We ran HSE on a Ga–vacancy defect pair (Ga_In–V_In) in bixbyite diindium trioxide [Ia-3, cubic] (most stable geometry for each charge state) (remark: its two charges lie on unlike sites or axes; a charge isn't stable at this strain; not checked against measurements) and found that its thermodynamic transition level ε(-1/-3) relative to the valence band maximum at a hydrostatic volumetric strain of +1.5% is 2.175 eV.
When a Si dangling bond (backed by two Si and one Ge, a model of the Pb1 centre) with added S near the interface of SiO2 on Si0.75Ge0.25(001) pseudomorphic to Si (1.0 Å from interface 1 on the Si0.75Ge0.25 side) is calculated with r²SCAN (remark: one site in one model; one charge is only metastable; a lower structure may be missing; the passivant also bonds to other atoms; its rebonding leaves an atom further out short of a bond; its depth differs with its charge; the same calculation in HSE06 missed its lab check), the (+1/0) charge transition level above the VBM of Si0.75Ge0.25 is -0.18 eV.
We ran r2SCAN+rVV10 on a free-standing (001) film of 6 cation layers cut from tetragonal (P42/nmc) Hf0.5Zr0.5O2 (indexed on a 3.6 × 3.6 × 5.2 Å cell, Hf and Zr in alternate planes, with 1 HF taken up on each face per 26 Å² cell) (remark: not checked against measurements; the film left that phase as it relaxed, and what it became depends on the search; sensitive to the arrangement of H) and found that its mean d(M–F_2c) on the higher-E_vac face is 2.12 Å, its ⟨q_Bader⟩ of F bound to 2 cations at the higher-E_vac surface is -0.76 e, its mean d(M–O_2c) on the higher-E_vac face is 1.98 Å, its ⟨q_Bader⟩ of O bound to 2 cations at the higher-E_vac surface is -1.22 e, its mean d(M–O_3c) on the higher-E_vac face is 2.09 Å and its ⟨q_Bader⟩ of O bound to 3 cations at the higher-E_vac surface is -1.32 e.
When a Ti–H defect pair (Ti_Al–H_i) in wurtzite aluminium nitride [P6_3mc, hexagonal] (spin-polarized, total moment 0 μB at charge state +2 and 1 μB at charge state +1, not the lowest-energy structure but a metastable one at charge state +2) is calculated with HSE (remark: one charge is never the lowest (negative U); the pair isn't bound at some charges; such values missed their lab check), the full width at half maximum of the emission band at 0 K for electron capture at charge +2 is 0.61 eV and the free-to-bound emission linewidth at 0 K (hole capture in charge state +1) is 0.59 eV.
We ran harmonic transition-state theory on optB88-vdW//rev-vdW-DF2 on the reaction Al(C2H5)2(CH3O)* → Al(C2H5)(CH3O)* + C2H5* on Al-terminated D023-ZrAl3(110) (remark: the same calculation in rev-vdW-DF2 missed its lab check on barriers) and found that its log10 k_fwd (s⁻¹) at 200 °C is 11.6, its log10 k_fwd (s⁻¹) at 300 °C is 11.8, its log10 k_fwd (s⁻¹) at 400 °C is 11.8, its log₁₀(k_−1/s⁻¹), reverse step, per site with θ = 1 for each reacting adsorbate, T = 300 °C is 9.2 and its reactive sticking coefficient at 300 °C (log10) is 0.0.
We ran a mean-field microkinetic model on rev-vdW-DF2 (worse than guessing on published processes) on the Mo(N(CH3)2)4 → SiH3Cl thermal ALD cycle for MoSi2 on Si-terminated tetragonal MoSi2(112) (doses: 10 Pa for 2 s then 100 Pa for 10 s, with 5 s purges) (remark: this model missed its lab check; growth from the precursor alone may be false; the model has no sink for the precursor's carbon, so any that stays limits growth; unlimited, CVD-like growth from an endless supply of gas, off the film's composition, with solid Mo2C favoured) and found that its net Mo growth per cycle at 400 °C is 11000 atoms/nm² and its net Si growth per cycle at 400 °C is 11 atoms/nm².
When the Ta interstitial (Ta_i) in alpha-aluminum(III) oxide [R-3c, rhombohedral] (spin-1/2 center with charge 0 and roughly C1 symmetry) is calculated with r2SCAN on HSE06 geometries, the spin population summed over all Al atoms is 0.06 electrons, the spin population summed over all O atoms is 0.27 electrons and the spin population summed over all Ta atoms is 0.68 electrons.
We ran r2SCAN ΔSCF on r2SCAN+rVV10 geometries on an F atom (bonded to C; 2.2 Å above the adsorbate-free surface's top heavy atom; one of 3 alike) of intact adsorbed hexafluoroacetylacetone (enol) on NH2/NH-terminated β-Si3N4(0001) with 6.0 NH2 nm⁻² and 6.0 NH nm⁻² (0.67 nm⁻² coverage) (remark: not checked against measurements; at best metastable, as a reacted form is lower) and found that its core-level F 1s binding-energy shift (relative to F bonded to C in gaseous Hhfac, F-C 1.35 Å) is -3.16 eV, its initial-state part of the F 1s shift (relative to F bonded to C in gaseous Hhfac, F-C 1.35 Å) is -2.16 eV and its final-state (screening) part of the F 1s shift (relative to F bonded to C in gaseous Hhfac, F-C 1.35 Å) is -1.00 eV.
We ran LC-ωPBE-D3(BJ)/SMD//B3LYP-D4 with no outer waters on the aqueous half-reaction [WO2Cl2(OH)(H2O)]⁻ + H⁺ + e⁻ ⇌ [WOCl2(OH)2(H2O)]⁻ (remark: the same calculation in ωB97M-V/SMD missed its lab check; the method's mean absolute error on like measurements is 0.44 V) and found that its standard reduction potential vs. SHE is -0.01 V.
We ran HSE on a Sc atom occupying a Ti lattice site (Sc_Ti) in rhombohedral barium metatitanate [R3m, rhombohedral] (remark: not checked against measurements) and found that its q_max (stable charge states) is 1 e and its minimum stable charge state is -1 e.
We ran PBE0-D3(BJ) on r2SCAN+rVV10 geometries on the reaction Si-Si + HCl → Si-Cl + H-Si of one molecule with one Si-Si bond in SiN:H (Si-rich, amorphous, H content 13 at.%, model Si52N56H16) (single Si–Si bond (2.43 Å) chosen for a low TS energy, attacked Si with 3 N and 1 Si neighbours, leaving Si with 1 H, 2 N and 1 Si neighbours at angles of 106°, 110° and 117° to the bond) (remark: the glass is a bond-switching model) and found that its computed Γ-point band gap of the cell before the molecule is introduced is 3.99 eV and its computed Γ–Γ gap of the periodic cell at the reactant-complex geometry is 3.97 eV.
We ran r2SCAN+rVV10 on a shorted metal-insulator-metal capacitor with WSi2(110) electrodes and a wurtzite Al0.86Sc0.14N(0001) dielectric (8 cation planes thick, ordered alloy with zigzag chains of the rarer cation, tetragonal WSi2 strained to fit the film, abrupt single-domain model, planes counted from the interface that the polarization points away from) (remark: not checked against measurements; the electrode is strained by up to 7.7%; an electrode reconstructed) and found that its out-of-plane polar offset Δz(cation–anion) at cation plane 7 is 0.57 Å and its out-of-plane polar offset Δz(cation–anion) at cation plane 8 is 0.60 Å.
When a Ga–vacancy defect pair (Ga_Zn–V_Zn) in indium gallium zinc oxide [P2/m, monoclinic] (cation-ordered cell, M = 1 μB at charge 0, M = 0 μB at charge -1) is calculated with HISS (remark: one charge is never the lowest (negative U); this method missed its lab check), the acceptor level (-1/0) above Ev is 1.40 eV and the acceptor level (-1/0) below Ec is 2.65 eV.
We ran optB88-vdW//rev-vdW-DF2 on atomic O adsorbed on Ru(0001) precovered with 3.1 Me-amd per nm² (1.59 nm² cell, Me-amd: N,N'-dimethylacetamidinate) (remark: the same calculation in rev-vdW-DF2 missed its lab check on clean surfaces; the clean surface's cell may differ in width) and found that its adsorption energy difference from the bare surface (positive if weaker) is 0.02 eV.
When Pca2₁ ZrO2 with Mg on 6.25% and Mo on 6.25% of the cation sites (fully relaxed, single Zr28Mg2Mo2O64 SQS) is calculated with GGA-PBEsol (remark: not checked against measurements), the bulk modulus (Voigt–Reuss–Hill average) is 181 GPa and the G_VRH is 93 GPa.
We ran HSE06//r2SCAN+rVV10 on (2×1) Ge(100) with H on every dimer atom, one each, plus 1.6 adsorbed HF per nm² (A = 1.28 nm² per surface cell) (remark: a rebuilt layer, which a real surface needn't reach; r2SCAN+rVV10 missed its lab check on level shifts) and found that its ΔV_vac relative to the unmodified surface, referenced to the bulk-like potential in the slab interior is 0.38 eV.
We ran r2SCAN with HSE06 band edges on a N atom occupying an O lattice site (N_O) in zircon-type hafnium(IV) silicate (remark: the host's gap may be too narrow; this method missed its lab check) and found that its acceptor level (-1/0) above Ev is 2.62 eV and its acceptor level (-1/0) below Ec is 4.63 eV.
When N(CH3)3 adlayer on the Al/Ru-terminated RuAl(110) surface (lateral cell area: 1.01 nm²) is calculated with rev-vdW-DF2, the φ (coverage 1.0 nm⁻²) is 3.94 eV, the Bader net charge per adsorbed species (mean) at 1.0/nm² is 0.04 e, the φ (coverage 2.0 nm⁻²) is 3.31 eV and the Bader net charge per adsorbed species (mean) at 2.0/nm² is 0.01 e.
We ran rev-vdW-DF2 on an adlayer of atomic Cl on Rh(100) (1.16 nm² cell) (remark: at best metastable in rev-vdW-DF2; lies above a mixture of thinner and denser layers in rev-vdW-DF2) and found that its E_f per adsorbate at 12.0 nm⁻² (average, referenced to Cl2(g)) is -1.31 eV.
When an In atom (neighbours O at 2.10, 2.11, 2.12, 2.15 and 2.17 Å; nearest metal Zn at 3.09 Å; 2.48 Å from the defect) at an O vacancy (charge +2; the missing O was bonded to 3 In and 1 Zn; nearest metals In at 2.0 Å, Zn at 2.2 Å, In at 2.4 Å, In at 2.5 Å and In at 3.5 Å) in amorphous oxide of In and Zn in the atomic ratio 1:1 is calculated with r²SCAN (remark: not checked against measurements; a learned potential made the glass; without the cell's charged background, about 0.2 eV higher per unit of positive charge; with the core hole its sign may differ), the In 1s XPS binding energy shift (initial-state approximation) referenced to the mean of all In sites in the defect-free film is 0.40 eV and the change in the atom's initial-state In 1s binding energy on introducing the defect is 0.31 eV.
When In(CH3)3/Cu(110) (clean surface) (coverage 0.93 per nm², reacted: split into InCH3 (on Cu) and 2 × CH3 (on Cu), 2 In-C bonds opened) is calculated with vdW-DF2, the min. d(C–Cu), adsorbate C to surface Cu is 2.10 Å.
When an N atom (in C6H18N3Ti; bonded to 2 C and Ti) of the adsorbed product of the step O-H* + Ti(NMe2)4 → O-Ti(NMe2)3* + HNMe2 on hydroxylated monoclinic ZrO2(-111), with 4.5 bridging OH per nm² (coverage 0.75 per nm²) is calculated with PBEsol ΔSCF on r2SCAN+rVV10 geometries (remark: its lab check passed, but had no case like this; the product may have lower forms), the N 1s binding energy (referenced to the vacuum level of the adsorbate-free surface, calibrated to one measured line) is 402.45 eV.
We ran PBEsol ΔSCF on r2SCAN+rVV10 geometries on a surface Si atom (bonded to O and 2 Si, and to C of the adsorbate; 1.4 Å below the adsorbate-free surface's top heavy atom) beside reacted C2H2 (inserted into a surface Si-Si bond) on Si(100)-(2×1), with one OH and one H on each dimer, and every OH on the same side of the row (coverage 0.85 per nm²) (remark: the surface is metastable, as it has a lower form; other products may be lower) and found that its Si 2p3/2 binding energy (referenced to the vacuum level of the adsorbate-free surface, calibrated to one measured line) is 104.70 eV and its binding energy offset of the silicon 2p3/2 photoemission peak from the substrate's own peak is 0.99 eV.
We ran HISS on an oxygen divacancy (V_O–V_O) in alpha-quartz silicon(IV) oxide (total magnetic moment 0 μB for q = +2 and 1 μB for q = +1) (remark: one charge is never the lowest (negative U); an unsure charge correction; such values missed their lab check) and found that its Franck–Condon energy EFC in final charge state +2, from the ground-state geometry of initial charge state +1 is 1.73 eV, its S (q = +2, from the q = +1 geometry) is 45, its ħω_eff, charge state q = +2, along the +2/+1 configuration coordinate is 33 meV, its Franck–Condon energy EFC in final charge state +1, from the ground-state geometry of initial charge state +2 is 1.82 eV, its S (q = +1, from the q = +2 geometry) is 38 and its ħω_eff, charge state q = +1, along the +2/+1 configuration coordinate is 42 meV.